{"compound": "CrMnSr₂O₆", "space_group": "P4/mmm, No. 123", "method": "r2SCAN+U", "Mn 3d orbital occupancy per atom": 4.8, "occupied Mn 3d band center relative to the Fermi level [eV]": -4.52, "Cr 3d orbital occupancy per atom": 4.0, "occupied Cr 3d band center relative to the Fermi level [eV]": -3.44, "O 2p orbital occupancy per atom": 5.1, "occupied O 2p band center relative to the Fermi level [eV]": -2.93}
{"compound": "BiAgBaCl₆", "space_group": "P3̄1c, No. 163", "method": "r2SCAN+rVV10", "Ag 4d orbital occupancy per atom": 9.9, "DOS-weighted average of E − E_VBM over occupied Ag 4d states [eV]": -1.62, "Ba 5p orbital occupancy per atom": 6.0, "DOS-weighted average of E − E_VBM over occupied Ba 5p states [eV]": -11.68, "Bi 6s orbital occupancy per atom": 2.0, "DOS-weighted average of E − E_VBM over occupied Bi 6s states [eV]": -9.49}
{"compound": "Sn₄Au₂Y₃", "space_group": "C2/m, No. 12", "method": "DFT-r2SCAN", "Y 4d orbital occupancy per atom": 2.1, "occupied Y 4d band center relative to the Fermi level [eV]": -2.34, "Au 5d orbital occupancy per atom": 9.6, "occupied Au 5d band center relative to the Fermi level [eV]": -5.18, "Sn 5s orbital occupancy per atom": 1.4, "occupied Sn 5s band center relative to the Fermi level [eV]": -7.94}
{"compound": "LaCu4Ga6", "space_group": "P-6m2", "method": "DFT-r2SCAN", "Ga 4s orbital occupancy per atom": 1.2, "occupied Ga 4s band center relative to the Fermi level [eV]": -6.53, "Ga 4p orbital occupancy per atom": 2.2, "occupied Ga 4p band center relative to the Fermi level [eV]": -4.01}
{"compound": "YScRuRh", "space_group": "P4mm", "method": "DFT-r2SCAN", "Rh 4d orbital occupancy per atom": 8.4, "occupied Rh 4d band center relative to the Fermi level [eV]": -2.28}
{"compound": "Ir₃FeCa₂Ge₄", "space_group": "P4̄m2, No. 115", "method": "DFT-r2SCAN", "Ge 4p orbital occupancy per atom": 3.0, "occupied Ge 4p band center relative to the Fermi level [eV]": -3.88}
{"compound": "Cu3Te2S2", "space_group": "C2/m", "method": "DFT-r2SCAN", "Cu 3d orbital occupancy per atom": 9.6, "occupied Cu 3d band center relative to the Fermi level [eV]": -2.54, "Te 5s orbital occupancy per atom": 1.9, "occupied Te 5s band center relative to the Fermi level [eV]": -11.65, "Te 5p orbital occupancy per atom": 4.1, "occupied Te 5p band center relative to the Fermi level [eV]": -3.47}
{"compound": "SbHSF₁₀", "space_group": "P2₁/c, No. 14", "method": "r2SCAN+rVV10", "Sb 5s orbital occupancy per atom": 0.6, "DOS-weighted average of E − E_VBM over occupied Sb 5s states [eV]": -6.60, "Sb 5p orbital occupancy per atom": 0.8, "DOS-weighted average of E − E_VBM over occupied Sb 5p states [eV]": -3.35, "H 1s orbital occupancy per atom": 0.2, "DOS-weighted average of E − E_VBM over occupied H 1s states [eV]": -4.90}
{"compound": "Eu(BH4)3", "space_group": "Fm-3c", "method": "DFT-r2SCAN", "H 1s orbital occupancy per atom": 0.9, "DOS-weighted average of E − E_VBM over occupied H 1s states [eV]": -2.58}
{"compound": "Ga₇ZnAg₃", "space_group": "C2/m, No. 12", "method": "DFT-r2SCAN", "Ga 4p orbital occupancy per atom": 2.2, "occupied Ga 4p band center relative to the Fermi level [eV]": -3.74}
{"compound": "Y2PdZn4Ga3", "space_group": "P-4m2", "method": "DFT-r2SCAN", "Ga 4s orbital occupancy per atom": 1.4, "occupied Ga 4s band center relative to the Fermi level [eV]": -6.83, "Ga 4p orbital occupancy per atom": 3.1, "occupied Ga 4p band center relative to the Fermi level [eV]": -2.80}
{"compound": "MoCs₂Br₅Cl", "space_group": "Fmm2, No. 42", "method": "r2SCAN+U+rVV10", "Cs 5p orbital occupancy per atom": 6.0, "DOS-weighted average of E − E_VBM over occupied Cs 5p states [eV]": -6.48, "Mo 4d orbital occupancy per atom": 4.5, "DOS-weighted average of E − E_VBM over occupied Mo 4d states [eV]": -2.95, "Br 4p orbital occupancy per atom": 5.4, "DOS-weighted average of E − E_VBM over occupied Br 4p states [eV]": -1.41}
{"compound": "ScCaRbCl₆", "space_group": "P3̄1c, No. 163", "method": "r2SCAN+rVV10", "Rb 4p orbital occupancy per atom": 6.0, "DOS-weighted average of E − E_VBM over occupied Rb 4p states [eV]": -7.97, "Sc 3d orbital occupancy per atom": 1.5, "Cl 3p orbital occupancy per atom": 5.6, "DOS-weighted average of E − E_VBM over occupied Cl 3p states [eV]": -0.96}
{"compound": "AlCr₂V₂", "space_group": "R3̄m, No. 166", "method": "DFT-r2SCAN", "V 3d orbital occupancy per atom": 3.9, "occupied V 3d band center relative to the Fermi level [eV]": -1.23, "Cr 3d orbital occupancy per atom": 5.2, "occupied Cr 3d band center relative to the Fermi level [eV]": -1.57, "Al 3p orbital occupancy per atom": 2.6, "occupied Al 3p band center relative to the Fermi level [eV]": -2.59}
{"compound": "AuSbAs₂", "space_group": "R3m, No. 160", "method": "DFT-r2SCAN", "As 4s orbital occupancy per atom": 1.8, "occupied As 4s band center relative to the Fermi level [eV]": -10.86, "As 4p orbital occupancy per atom": 3.3, "occupied As 4p band center relative to the Fermi level [eV]": -3.65}
{"compound": "C₃₂H₂₂F₂N₆NiS₄", "space_group": "P1̄, No. 2", "method": "r2SCAN+rVV10", "H 1s orbital occupancy per atom": 0.6, "DOS-weighted average of E − E_VBM over occupied H 1s states [eV]": -7.14, "S 3p orbital occupancy per atom": 4.3, "DOS-weighted average of E − E_VBM over occupied S 3p states [eV]": -3.15, "F 2p orbital occupancy per atom": 5.2, "DOS-weighted average of E − E_VBM over occupied F 2p states [eV]": -7.11}
{"compound": "Ca2RhIrGe2", "space_group": "Ibam", "method": "DFT-r2SCAN", "Ge 4p orbital occupancy per atom": 3.3, "occupied Ge 4p band center relative to the Fermi level [eV]": -3.41}
{"compound": "Ba₂Li₅As₃", "space_group": "Cmc2₁, No. 36", "method": "DFT-r2SCAN", "Ba 5p orbital occupancy per atom": 6.0, "DOS-weighted average of E − E_VBM over occupied Ba 5p states [eV]": -13.36, "As 4s orbital occupancy per atom": 1.7, "DOS-weighted average of E − E_VBM over occupied As 4s states [eV]": -9.36, "As 4p orbital occupancy per atom": 4.9, "DOS-weighted average of E − E_VBM over occupied As 4p states [eV]": -1.35}
{"compound": "vacancy-ordered double perovskite WCs₂Cl₆", "method": "r2SCAN+U+rVV10", "Cs 5p orbital occupancy per atom": 6.0, "DOS-weighted average of E − E_VBM over occupied Cs 5p states [eV]": -6.76, "W 5d orbital occupancy per atom": 4.2, "Cl 3p orbital occupancy per atom": 5.5, "DOS-weighted average of E − E_VBM over occupied Cl 3p states [eV]": -2.44}
{"compound": "Pd₂NaS₃", "space_group": "P3̄m1, No. 164", "method": "DFT-r2SCAN", "Pd 4d orbital occupancy per atom": 8.8, "DOS-weighted average of E − E_VBM over occupied Pd 4d states [eV]": -2.61, "S 3p orbital occupancy per atom": 4.6, "DOS-weighted average of E − E_VBM over occupied S 3p states [eV]": -2.65}
{"compound": "K5U2Cl12", "space_group": "C2/m", "method": "r2SCAN+U", "K 3p orbital occupancy per atom": 6.0, "occupied K 3p band center relative to the Fermi level [eV]": -13.97, "U 6d orbital occupancy per atom": 1.9, "U 5f orbital occupancy per atom": 2.9, "occupied U 5f band center relative to the Fermi level [eV]": -1.12, "Cl 3p orbital occupancy per atom": 5.5}
{"compound": "Rh7Sn3B2", "space_group": "Cmmm", "method": "DFT-r2SCAN", "B 2p orbital occupancy per atom": 2.3, "occupied B 2p band center relative to the Fermi level [eV]": -5.27}
{"compound": "PtY₄TeS₂", "space_group": "P2/m, No. 10", "method": "DFT-r2SCAN", "Y 4d orbital occupancy per atom": 2.1, "occupied Y 4d band center relative to the Fermi level [eV]": -3.18, "Pt 5d orbital occupancy per atom": 9.0, "occupied Pt 5d band center relative to the Fermi level [eV]": -3.47, "Te 5s orbital occupancy per atom": 1.6, "occupied Te 5s band center relative to the Fermi level [eV]": -12.61}
{"compound": "La2CoSn2", "space_group": "C2/m", "method": "DFT-r2SCAN", "Sn 5s orbital occupancy per atom": 1.4, "occupied Sn 5s band center relative to the Fermi level [eV]": -7.33, "Sn 5p orbital occupancy per atom": 2.9, "occupied Sn 5p band center relative to the Fermi level [eV]": -2.04}